How well do first-principles methods describe trevorite (NiFe2O4)?

Formation energy: experiment: -1084 kJ/mol, or -1.6057 eV/atom (formation enthalpy, 298 K); -258.1 kcal/mol, or -1.599 eV/atom (formation enthalpy, trevorite); -1070.5 kJ/mol, or -1.585 eV/atom (formation enthalpy, trevorite, 298 K) | calculated: r2SCAN+U -1.477 eV/atom; r2SCAN -1.414 eV/atom
Density: experiment: 5.38 g/cm³ (spinel, X-ray density) | calculated: r2SCAN 5.26 g/cm³; r2SCAN+U 5.17 g/cm³
Net moment: experiment: 0.329 μB (saturation moment per atom, inverse spinel, extrapolated to 0 K); 0.343 μB (saturation moment per atom, inverse spinel, 0 K); 0.314 μB (saturation moment per atom, spinel) | calculated: r2SCAN 0 μB/atom; r2SCAN+U 0.429 μB/atom